Calculated properties

According to rVV10, C12H8AgN5O3 (C2) (1.5 GPa) has a conduction-band effective mass of 2.15 m₀.

At the OFR2 level, CuSi (F-43m) shows an atomic volume of 18.1 Å³ per atom.